First-principles data

Calculations on K11Zr26N39 (space group P-1) with r²SCAN yield a G of 66 GPa and a Young's modulus (Y) of 167 GPa.